Simulation summary

Calculations on an indium-on-tantalum substitution (In_Ta) in α-tantalum hemicarbide in #164 (substitution level 1/18) with BEEF-vdW yield a substitution energy E_sub of 3.5 eV.